crystal	symmetry	case	functional	remark	E_form [eV]
ordered Si₀.₅Ge₀.₅	Cm, monoclinic	v_Ge⁰ defect (site 5 of 6), 36-atom simulation cell, Si-rich chemical potentials	GGA-PBEsol	-	3.23
HfTiSi₂O₈	I-4m2, tetragonal	Ti_Si⁰ defect (site 2 of 2), 36-site supercell, all Δμ = 0 relative to the elemental phases	GGA-PBEsol	doubtful: it includes the strain energy of another functional's geometry	0.17
PbGeSi4	P3m1	neutral Si vacancy (site 2 of 4), 24-atom cell, from the pure elements	TPSS	doubtful: it includes the strain energy of another functional's geometry	-0.45
ScTaInC	P-6m2, hexagonal	v_Ta⁰ defect, 32-site supercell, all Δμ = 0 relative to the elemental phases	GGA-PBEsol	-	4.98
ordered CdSe₀.₇₅S₀.₂₅	Pm-3m, cubic	Se_S⁰ defect, 32-site supercell, all Δμ = 0 relative to the elemental phases	GGA-PBEsol	doubtful: it includes the strain energy of another functional's geometry	0.04
Na₃CaYSe₄	P-43m, cubic	v_Y⁰ defect, 36-site supercell, all Δμ = 0 relative to the elemental phases	PET-OMat-S (machine-learned potential)	-	7.55
L12 Fe₃Pd	Pm-3m, cubic	v_Pd⁰ defect, 32-atom simulation cell, Pd-rich chemical potentials	PET-OMat-S (machine-learned potential)	-	2.01
Mo₄S₄Se₃Te	P3m1, trigonal	v_Se⁰ defect (site 1 of 3), 36-site supercell, all Δμ = 0 relative to the elemental phases	PBE+D3(BJ)	-	2.93
ordered Hf₀.₇₅Zr₀.₂₅O₂	P1, triclinic	v_Hf⁰ defect (site 1 of 3), 24-site supercell, all Δμ = 0 relative to the elemental phases	MS2	doubtful: it includes the strain energy of another functional's geometry	15.48
Ta₄ZnSiC₂	P-6m2, hexagonal	Taᵢ⁰ defect, 32-site supercell, all Δμ = 0 relative to the elemental phases	PET-OMat-S (machine-learned potential)	-	0.62
face-centered cubic Pt	-	Bᵢ⁰ defect, 27-site supercell, all Δμ = 0 relative to the elemental phases	PET-OMat-S (machine-learned potential)	-	-0.47
Mg2SnGeO6	R3	neutral Mg vacancy (site 1 of 2), 40-atom cell, from the pure elements	GGA-PBE	doubtful: it includes the strain energy of another functional's geometry	8.90